Simulation summary

Q: What does r²SCAN give for Sc<sub>4</sub>CP<sub>2</sub> in Pbam, No. 55?
A: The Drude plasma energy ħΩ_p is 2.28 eV, the v<sub>F</sub>,rms is 2.45 ×10⁵ m/s, the resistivity–mean free path product (ρλ) is 25.2 ×10⁻¹⁶ Ω m², the minimum plasma energy ħω_p is 1.69 eV, the largest principal value of ω<sub>p</sub> is 2.63 eV and the ρ × λ (best axis) is 19.9 ×10⁻¹⁶ Ω m².

Task: estimate the r²SCAN result for Sc<sub>4</sub>ZrCu in P4/mmm, No. 123.
Answer: Drude plasma energy ħΩ_p 2.90 eV, v<sub>F</sub>,rms 2.38 ×10⁵ m/s, resistivity–mean free path product (ρλ) 15.9 ×10⁻¹⁶ Ω m², minimum plasma energy ħω_p 1.99 eV, largest principal value of ω<sub>p</sub> 3.27 eV and ρ × λ (best axis) 13.3 ×10⁻¹⁶ Ω m²

Q: What does r²SCAN give for BiNbSe in C2/m, No. 12?
A: The Drude plasma energy ħΩ_p is 3.40 eV, the v<sub>F</sub>,rms is 5.55 ×10⁵ m/s, the resistivity–mean free path product (ρλ) is 24.6 ×10⁻¹⁶ Ω m², the minimum plasma energy ħω_p is 1.96 eV, the largest principal value of ω<sub>p</sub> is 4.13 eV and the ρ × λ (best axis) is 18.7 ×10⁻¹⁶ Ω m².

Q: What does r²SCAN give for Ti2TaPd8 in C2/m?
A: The Drude plasma energy ħΩ_p is 3.06 eV, the v<sub>F</sub>,rms is 3.48 ×10⁵ m/s, the resistivity–mean free path product (ρλ) is 20.0 ×10⁻¹⁶ Ω m², the minimum plasma energy ħω_p is 2.48 eV, the largest principal value of ω<sub>p</sub> is 3.36 eV and the ρ × λ (best axis) is 15.3 ×10⁻¹⁶ Ω m².

Task: estimate the r²SCAN result for Co3Sb5As in P2/m.
Answer: Drude plasma energy ħΩ_p 2.85 eV, v<sub>F</sub>,rms 4.56 ×10⁵ m/s, resistivity–mean free path product (ρλ) 28.1 ×10⁻¹⁶ Ω m², minimum plasma energy ħω_p 1.68 eV, largest principal value of ω<sub>p</sub> 4.28 eV and ρ × λ (best axis) 12.4 ×10⁻¹⁶ Ω m²

Q: What does r²SCAN give for Sc<sub>5</sub>Tl<sub>6</sub> in Immm, No. 71?
A: The Drude plasma energy ħΩ_p is 2.76 eV, the v<sub>F</sub>,rms is 3.79 ×10⁵ m/s, the resistivity–mean free path product (ρλ) is 29.2 ×10⁻¹⁶ Ω m², the minimum plasma energy ħω_p is 2.57 eV, the largest principal value of ω<sub>p</sub> is 3.07 eV and the ρ × λ (best axis) is 24.3 ×10⁻¹⁶ Ω m².

Q: What does r²SCAN give for BaCa<sub>2</sub>Mg in I4/mmm, No. 139?
A: The Drude plasma energy ħΩ_p is 2.26 eV, the v<sub>F</sub>,rms is 2.65 ×10⁵ m/s, the resistivity–mean free path product (ρλ) is 28.2 ×10⁻¹⁶ Ω m², the minimum plasma energy ħω_p is 2.17 eV, the largest principal value of ω<sub>p</sub> is 2.42 eV and the ρ × λ (best axis) is 27.2 ×10⁻¹⁶ Ω m².

Q: What does r²SCAN give for BaSrSn4 in F-43m?
A: The Drude plasma energy ħΩ_p is 1.14 eV, the v<sub>F</sub>,rms is 5.47 ×10⁵ m/s and the resistivity–mean free path product (ρλ) is 219 ×10⁻¹⁶ Ω m².

Task: estimate the r²SCAN result for Ba<sub>3</sub>Mg<sub>7</sub>Sn<sub>4</sub> in C2/m, No. 12.
Answer: Drude plasma energy ħΩ_p 2.01 eV, v<sub>F</sub>,rms 3.74 ×10⁵ m/s, resistivity–mean free path product (ρλ) 49.4 ×10⁻¹⁶ Ω m², minimum plasma energy ħω_p 1.52 eV, largest principal value of ω<sub>p</sub> 2.38 eV and ρ × λ (best axis) 38.4 ×10⁻¹⁶ Ω m²

Q: What does r²SCAN give for SmCd<sub>2</sub> in P6/mmm, No. 191?
A: The Drude plasma energy ħΩ_p is 4.79 eV, the v<sub>F</sub>,rms is 5.61 ×10⁵ m/s, the resistivity–mean free path product (ρλ) is 12.8 ×10⁻¹⁶ Ω m², the minimum plasma energy ħω_p is 4.17 eV, the largest principal value of ω<sub>p</sub> is 5.83 eV and the ρ × λ (best axis) is 8.44 ×10⁻¹⁶ Ω m².

Q: What does r²SCAN give for SrCa<sub>2</sub>GeN in P4/mmm, No. 123?
A: The Drude plasma energy ħΩ_p is 2.58 eV, the v<sub>F</sub>,rms is 3.20 ×10⁵ m/s, the resistivity–mean free path product (ρλ) is 25.4 ×10⁻¹⁶ Ω m², the minimum plasma energy ħω_p is 1.44 eV, the largest principal value of ω<sub>p</sub> is 2.99 eV and the ρ × λ (best axis) is 18.3 ×10⁻¹⁶ Ω m².

Q: What does r2SCAN+rVV10 give for Ac<sub>2</sub>GeTe in R-3m, No. 166?
A: The Drude plasma energy ħΩ_p is 0.50 eV, the v<sub>F</sub>,rms is 3.19 ×10⁵ m/s, the resistivity–mean free path product (ρλ) is 711 ×10⁻¹⁶ Ω m², the minimum plasma energy ħω_p is 0.39 eV, the largest principal value of ω<sub>p</sub> is 0.55 eV and the ρ × λ (best axis) is 619 ×10⁻¹⁶ Ω m².

Task: estimate the r²SCAN result for ScPd<sub>8</sub>Sn<sub>2</sub> in Immm, No. 71.
Answer: Drude plasma energy ħΩ_p 4.55 eV, v<sub>F</sub>,rms 6.29 ×10⁵ m/s, resistivity–mean free path product (ρλ) 16.1 ×10⁻¹⁶ Ω m², minimum plasma energy ħω_p 3.84 eV, largest principal value of ω<sub>p</sub> 5.60 eV and ρ × λ (best axis) 10.5 ×10⁻¹⁶ Ω m²

Q: What does r²SCAN give for Pd<sub>8</sub>CuSb<sub>2</sub> in Immm, No. 71?
A: The Drude plasma energy ħΩ_p is 4.51 eV, the v<sub>F</sub>,rms is 6.37 ×10⁵ m/s, the resistivity–mean free path product (ρλ) is 16.0 ×10⁻¹⁶ Ω m², the minimum plasma energy ħω_p is 4.05 eV, the largest principal value of ω<sub>p</sub> is 4.87 eV and the ρ × λ (best axis) is 13.6 ×10⁻¹⁶ Ω m².

Q: What does r²SCAN give for In15SnO24 in C2?
A: The Drude plasma energy ħΩ_p is 2.34 eV, the v<sub>F</sub>,rms is 9.24 ×10⁵ m/s, the resistivity–mean free path product (ρλ) is 82.9 ×10⁻¹⁶ Ω m², the minimum plasma energy ħω_p is 2.34 eV, the largest principal value of ω<sub>p</sub> is 2.34 eV and the ρ × λ (best axis) is 82.7 ×10⁻¹⁶ Ω m².

Q: What does r²SCAN give for BaPdIn<sub>6</sub> in P4/mmm, No. 123?
A: The Drude plasma energy ħΩ_p is 5.11 eV, the v<sub>F</sub>,rms is 9.42 ×10⁵ m/s, the resistivity–mean free path product (ρλ) is 18.2 ×10⁻¹⁶ Ω m², the minimum plasma energy ħω_p is 3.40 eV, the largest principal value of ω<sub>p</sub> is 5.79 eV and the ρ × λ (best axis) is 14.3 ×10⁻¹⁶ Ω m².

Q: What does r²SCAN give for MgAuZn<sub>4</sub> in F-43m, No. 216?
A: The Drude plasma energy ħΩ_p is 5.74 eV, the v<sub>F</sub>,rms is 7.07 ×10⁵ m/s and the resistivity–mean free path product (ρλ) is 12.0 ×10⁻¹⁶ Ω m².

Task: estimate the r²SCAN result for SrMgAl in Pnma.
Answer: Drude plasma energy ħΩ_p 2.95 eV, v<sub>F</sub>,rms 3.44 ×10⁵ m/s, resistivity–mean free path product (ρλ) 21.4 ×10⁻¹⁶ Ω m², minimum plasma energy ħω_p 2.35 eV, largest principal value of ω<sub>p</sub> 3.64 eV and ρ × λ (best axis) 14.8 ×10⁻¹⁶ Ω m²

Q: What does r²SCAN give for Pd<sub>12</sub>P<sub>5</sub> in I4/m, No. 87?
A: The Drude plasma energy ħΩ_p is 3.21 eV, the v<sub>F</sub>,rms is 3.54 ×10⁵ m/s, the resistivity–mean free path product (ρλ) is 18.2 ×10⁻¹⁶ Ω m², the minimum plasma energy ħω_p is 3.04 eV, the largest principal value of ω<sub>p</sub> is 3.53 eV and the ρ × λ (best axis) is 14.8 ×10⁻¹⁶ Ω m².

Task: estimate the r²SCAN result for Sr<sub>2</sub>Ir<sub>2</sub>Cu in Immm, No. 71.
Answer: Drude plasma energy ħΩ_p 3.97 eV, v<sub>F</sub>,rms 7.00 ×10⁵ m/s, resistivity–mean free path product (ρλ) 22.9 ×10⁻¹⁶ Ω m², minimum plasma energy ħω_p 1.76 eV, largest principal value of ω<sub>p</sub> 6.32 eV and ρ × λ (best axis) 9.36 ×10⁻¹⁶ Ω m²

Q: What does r²SCAN give for Sc<sub>5</sub>Ni<sub>2</sub>Al<sub>4</sub> in Pbam, No. 55?
A: The Drude plasma energy ħΩ_p is 3.09 eV, the v<sub>F</sub>,rms is 3.28 ×10⁵ m/s, the resistivity–mean free path product (ρλ) is 19.1 ×10⁻¹⁶ Ω m², the minimum plasma energy ħω_p is 1.61 eV, the largest principal value of ω<sub>p</sub> is 4.37 eV and the ρ × λ (best axis) is 11.5 ×10⁻¹⁶ Ω m².

Task: estimate the r²SCAN result for Zr3NbSb in C2/m.
Answer: Drude plasma energy ħΩ_p 2.54 eV, v<sub>F</sub>,rms 2.33 ×10⁵ m/s, resistivity–mean free path product (ρλ) 19.1 ×10⁻¹⁶ Ω m², minimum plasma energy ħω_p 1.97 eV, largest principal value of ω<sub>p</sub> 3.21 eV and ρ × λ (best axis) 13.1 ×10⁻¹⁶ Ω m²

Task: estimate the r2SCAN+rVV10 result for ordered La<sub>2</sub>PTe<sub>0.5</sub>Se<sub>0.5</sub> in P2/m, No. 10.
Answer: Drude plasma energy ħΩ_p 3.51 eV, v<sub>F</sub>,rms 5.69 ×10⁵ m/s, resistivity–mean free path product (ρλ) 23.7 ×10⁻¹⁶ Ω m², minimum plasma energy ħω_p 3.04 eV, largest principal value of ω<sub>p</sub> 3.76 eV and ρ × λ (best axis) 20.9 ×10⁻¹⁶ Ω m²

Task: estimate the r²SCAN result for Mn<sub>3</sub>Rh<sub>5</sub> in Amm2, No. 38.
Answer: Drude plasma energy ħΩ_p 3.56 eV, v<sub>F</sub>,rms 2.39 ×10⁵ m/s, resistivity–mean free path product (ρλ) 10.8 ×10⁻¹⁶ Ω m², minimum plasma energy ħω_p 3.21 eV, largest principal value of ω<sub>p</sub> 4.03 eV and ρ × λ (best axis) 8.81 ×10⁻¹⁶ Ω m²

Q: What does r²SCAN give for D019 MoRh3 in P63/mmc?
A: The Drude plasma energy ħΩ_p is 4.93 eV, the v<sub>F</sub>,rms is 3.99 ×10⁵ m/s, the resistivity–mean free path product (ρλ) is 8.97 ×10⁻¹⁶ Ω m², the minimum plasma energy ħω_p is 4.84 eV, the largest principal value of ω<sub>p</sub> is 5.10 eV and the ρ × λ (best axis) is 7.73 ×10⁻¹⁶ Ω m².

Q: What does r²SCAN give for CaMg<sub>4</sub>Cu<sub>2</sub> in Cmmm, No. 65?
A: The Drude plasma energy ħΩ_p is 6.65 eV, the v<sub>F</sub>,rms is 9.06 ×10⁵ m/s, the resistivity–mean free path product (ρλ) is 10.5 ×10⁻¹⁶ Ω m², the minimum plasma energy ħω_p is 6.46 eV, the largest principal value of ω<sub>p</sub> is 6.77 eV and the ρ × λ (best axis) is 9.95 ×10⁻¹⁶ Ω m².

Q: What does r²SCAN give for UTeF in P-6m2, No. 187?
A: The Drude plasma energy ħΩ_p is 0.40 eV, the v<sub>F</sub>,rms is 2.11 ×10⁵ m/s, the resistivity–mean free path product (ρλ) is 743 ×10⁻¹⁶ Ω m², the minimum plasma energy ħω_p is 0.27 eV, the largest principal value of ω<sub>p</sub> is 0.58 eV and the ρ × λ (best axis) is 374 ×10⁻¹⁶ Ω m².

Task: estimate the r²SCAN result for LaY5In3 in P63/mcm.
Answer: Drude plasma energy ħΩ_p 1.96 eV, v<sub>F</sub>,rms 2.40 ×10⁵ m/s, resistivity–mean free path product (ρλ) 34.2 ×10⁻¹⁶ Ω m², minimum plasma energy ħω_p 1.67 eV, largest principal value of ω<sub>p</sub> 2.43 eV and ρ × λ (best axis) 22.6 ×10⁻¹⁶ Ω m²

Q: What does r²SCAN give for Na3Cd3RuO8 in R-3m?
A: The Drude plasma energy ħΩ_p is 1.45 eV, the v<sub>F</sub>,rms is 2.06 ×10⁵ m/s, the resistivity–mean free path product (ρλ) is 50.7 ×10⁻¹⁶ Ω m², the minimum plasma energy ħω_p is 0.39 eV, the largest principal value of ω<sub>p</sub> is 1.75 eV and the ρ × λ (best axis) is 35.0 ×10⁻¹⁶ Ω m².

Task: estimate the r²SCAN result for Ta<sub>4</sub>Nb<sub>4</sub>Rh in I4/mmm, No. 139.
Answer: Drude plasma energy ħΩ_p 5.22 eV, v<sub>F</sub>,rms 4.56 ×10⁵ m/s, resistivity–mean free path product (ρλ) 9.48 ×10⁻¹⁶ Ω m², minimum plasma energy ħω_p 4.41 eV, largest principal value of ω<sub>p</sub> 6.56 eV and ρ × λ (best axis) 6.08 ×10⁻¹⁶ Ω m²

Q: What does r2SCAN+rVV10 give for Ba<sub>3</sub>Au in Cmcm, No. 63?
A: The Drude plasma energy ħΩ_p is 1.98 eV, the v<sub>F</sub>,rms is 2.77 ×10⁵ m/s, the resistivity–mean free path product (ρλ) is 37.9 ×10⁻¹⁶ Ω m², the minimum plasma energy ħω_p is 1.78 eV, the largest principal value of ω<sub>p</sub> is 2.29 eV and the ρ × λ (best axis) is 29.7 ×10⁻¹⁶ Ω m².

Task: estimate the r²SCAN result for AgTa<sub>2</sub>O<sub>6</sub> in P4/mmm, No. 123.
Answer: Drude plasma energy ħΩ_p 1.50 eV, v<sub>F</sub>,rms 1.49 ×10⁵ m/s, resistivity–mean free path product (ρλ) 36.5 ×10⁻¹⁶ Ω m², minimum plasma energy ħω_p 0.75 eV, largest principal value of ω<sub>p</sub> 1.76 eV and ρ × λ (best axis) 27.2 ×10⁻¹⁶ Ω m²